First-principles data

diamond (C), substitutional selenium, charge -1, spin 1/2, about Cs symmetry, nucleus: Se with 4 C at 1.84 to 1.87 Å, part of the defect and with the most spin by PBEsol on HSE06 geometries (remark: this charge is never the stable one; probably depends on the cell's size; the isotropic part lacks core polarization; in a test radical the isotropic part was over 25% off the all-electron value) -> Fermi contact hyperfine parameter a of ⁷⁷Se -36.6 MHz, anisotropic ⁷⁷Se hyperfine coupling constant b (A∥ = a + 2b) 97.3 MHz